DFT results

PBEsol gives CuSbTe [Pnma] a mean atomic volume of 28 Å³ per atom.

r2SCAN gives Ag3Au4Pd [I4/mmm] a density of states within about 0.2 eV of the Fermi energy of 0.298 states/eV per atom.

PBEsol+DMFT predicts that Cu2Pt3Ti [P2/m] has a calculated band gap Eg of 0.0 eV.

PBEsol gives a (110)-oriented As4Ca3Pd2 surface [C2/m] (film thickness 8.1 Å) a surface energy of 0.9 J/m2.

r²SCAN+D3(BJ)-ATM gives a freestanding sheet of PSe4Y [P-1] (number of layers: 2) a cleaving energy of 0.2 J/m2.

rev-vdW-DF2 predicts that a (110)-oriented HfNi8 surface [I4/mmm] (film thickness 10.7 Å) has an E_vac − EF of 5.0 eV.

r2SCAN predicts that Ag2Cr2SiS6 [C2/m] (remark: not the ground state) has a heat of formation of -0.7 eV atom⁻¹.

r2SCAN gives beryllium substituting for silicon (Be_Si) in C2SiTi3 MAX phase (on 1 of 8 sublattice sites) a unit-cell parameter a of 3.066 Å, a c lattice constant of 17.68 Å, a mean dopant–neighbour distance over the 6 closest atoms of 2.692 Å and an atomic volume change ΔΩ/Ω0 of -0.110 %.

r2SCAN gives a neutral vacant titanium site (Va_Ti) (site 3 of 6) in NiPtSi8Ti6 [Pm] (32-atom supercell, referenced to the pure elements) (remark: doubtful: it includes the strain energy of another functional's geometry) a ΔEf of 2.1 eV.

AM05 predicts that B1 tantalum monocarbide has a density of states within about 0.4 eV of the Fermi energy of 0.318 states/eV per atom.

PBEsol gives the (101) surface of HfMoSi4 [P4/mmm] (12.0 Å film) an E_vac − EF of 4.8 eV.

PBEsol gives a (100) film of CaAgCuSi2 (about 8 Å thick, with Cd for the outermost Ag) an E_vac − EF of 4.0 eV.